LAK on r2SCAN geometries gives an O atom (bonded to 1 In and 3 Zn; 2.92 Å from the defect) at an O vacancy (charge 0; the missing O was bonded to 2 Ga and 1 Zn; nearest metals Ga at 1.6 Å, Zn at 1.6 Å, Ga at 1.7 Å, Zn at 3.1 Å and In at 3.3 Å) in glassy InGaZnO4 (remark: such values missed their lab check; a learned potential made the glass) a quadrupole coupling C_Q of ¹⁷O of -1.81 MHz.